Computed values

Formula; System; Theory; Remark; Result
amorphous phase of In-Ga-Zn-O with 5:1:6 cation stoichiometry; O atom (bonded to 2 In and 2 Zn at 1.95 to 2.16 Å), defect-free, melt-quenched sample 5; LAK on r²SCAN geometries; "such values missed their lab check; a learned potential made the glass"; ¹⁷O quadrupole coupling C_Q (eQV_zz/h) 0.70 MHz
the third transition state in the aqueous cleavage of the Si-P bond of SiF3-PH2 (a cluster model of phosphorus-doped silicon) by OH⁻; "3 further explicit waters, etchant at 1 mol/L, associative path; at this point: H transfer"; ωB97M-V/SMD//B3LYP-D4; -; "intrinsic atomic orbital (IAO) charge on the Si center 2.10 e; partial charge on the leaving phosphorus from intrinsic atomic orbital analysis -0.50 e"
Si–Si bond rupture in aqueous medium with HF as the etching species (silicon represented by the cluster SiH2(SiH3)–SiH3); +1 explicit H2O, [etchant] = 1 M, associative route; ωB97M-V/C-PCM//B3LYP-D4; "this method missed its lab check; a structure keeps a stray imaginary mode"; free energy ΔG of the reaction intermediate referenced to infinitely separated reactants (adduct, 25 °C) 157.8 kJ/mol
Ni(CH3CH(CH2)CH3)Cl adsorbed on Al-terminated NiAl(100); -; r²SCAN+rVV10//rev-vdW-DF2; the same calculation in rev-vdW-DF2 missed its lab check; ΔE_f [Ni(s), CH4(g), HCl(g), H2(g) reference] -0.37 eV